Calculated properties

zinc-blende ZnO, +3% biaxial strain in the (111) plane by HSE06@PBE => calculated band-gap energy 2.3 eV [experimental value: unstrained ZnO (zinc blende, F-43m): band gap 3.27 eV]
InTe [Fm-3m] by DFT (PBEsol) => room-temperature resistivity 18 μΩ·cm
cubic Cu3Al [Pm-3n], on the lattice of Mo3Al by AM05 (remark: doubtful) => density of states within about 0.2 eV of the Fermi energy 0.294 states/eV per atom
zinc-blende ZnS [F-43m], at 6 GPa by GW (G₀W₀@PBE) => calculated minimum direct energy gap 3.685 eV [experimental value: ZnS (zinc blende, F-43m) at ambient pressure: band gap 3.7 eV]